Calculated properties

compound; symmetry; functional; shear modulus G [GPa]; modulus of elasticity in tension [GPa]
Pd₃FeLi₂; No. 123; r2SCAN; 40; 107
Bi₄Te₅S; No. 12; r2SCAN+rVV10; 18; 45
Zn₂Rh₃Sb; No. 164; r2SCAN; 49; 134
AgCu₇; No. 123; r2SCAN; 47; 129